Simulation summary

PET-OMat-S (machine-learned potential) run on InHg7 [No. 225] finished: elastic constant C11 = 20.70 GPa, elastic constant C12 = 24.46 GPa, elastic constant C44 = -0.06 GPa
GGA-PBEsol run on Ga2CuNiPt4 [No. 123] (remark: doubtful: the cell is unstable against strain in DFT) finished: elastic constant C11 = 343.6 GPa, elastic constant C12 = 116.1 GPa, elastic constant C13 = 192.4 GPa, elastic constant C33 = 329.5 GPa, elastic constant C44 = 87.79 GPa
SevenNet-l3i5 (machine-learned potential) run on CuZrF6 [P-31c] finished: elastic constant C11 = 48.31 GPa, elastic constant C12 = 10.84 GPa, elastic constant C13 = 22.11 GPa, elastic constant C33 = 83.30 GPa, elastic constant C44 = -22.48 GPa
SevenNet-l3i5 (machine-learned potential) run on Bi2CN2O2 [No. 164] finished: elastic constant C11 = 113.2 GPa, elastic constant C12 = 58.89 GPa, elastic constant C13 = 81.46 GPa, elastic constant C33 = 165.3 GPa, elastic constant C44 = -11.68 GPa
SevenNet-0 (machine-learned potential) run on ScNbMn2 [P4/mmm] finished: elastic constant C11 = 195.9 GPa, elastic constant C12 = 97.50 GPa, elastic constant C13 = 93.53 GPa, elastic constant C33 = 167.2 GPa, elastic constant C44 = -11.35 GPa
MACE-MPA-0 (machine-learned potential) run on CaPt2GeSi [P4/nmm] finished: elastic constant C11 = 151.4 GPa, elastic constant C12 = 57.08 GPa, elastic constant C13 = 103.5 GPa, elastic constant C33 = 161.3 GPa, elastic constant C44 = 27.82 GPa
SevenNet-l3i5 (machine-learned potential) run on KLuO2 [No. 166] (remark: doubtful: the cell is unstable against strain in DFT) finished: elastic constant C11 = 172.7 GPa, elastic constant C12 = 53.05 GPa, elastic constant C13 = 22.28 GPa, elastic constant C33 = 245.7 GPa, elastic constant C44 = -24.89 GPa
MACE-MPA-0 (machine-learned potential) run on GaCu3 [No. 225] finished: elastic constant C11 = 117.9 GPa, elastic constant C12 = 126.6 GPa, elastic constant C44 = 83.84 GPa
HISS run on copper(I) phosphide [No. 221] (remark: doubtful: the cell is unstable against strain in DFT) finished: elastic constant C11 = 164.2 GPa, elastic constant C12 = 9.92 GPa, elastic constant C44 = -0.82 GPa
PET-OMat-S (machine-learned potential) run on CuPtAgAl [F-43m] (remark: doubtful: the cell is unstable against strain in DFT) finished: elastic constant C11 = 115.1 GPa, elastic constant C12 = 158.0 GPa, elastic constant C44 = 44.87 GPa
PET-OMat-S (machine-learned potential) run on Ir2FeHf3 [No. 123] finished: elastic constant C11 = 178.2 GPa, elastic constant C12 = 199.2 GPa, elastic constant C13 = 161.0 GPa, elastic constant C33 = 226.6 GPa, elastic constant C44 = 64.50 GPa
MACE-MPA-0 (machine-learned potential) run on NiFe5Re [No. 160] finished: elastic constant C11 = 252.5 GPa, elastic constant C12 = 127.6 GPa, elastic constant C13 = 63.66 GPa, elastic constant C33 = 241.2 GPa, elastic constant C44 = 28.85 GPa